Calculated properties

crystal	space group	system	method	cleavage energy [J/m2]
GeBi₂Te₄	R-3m	2D form, 2 ML	DFT (LDA)	0.28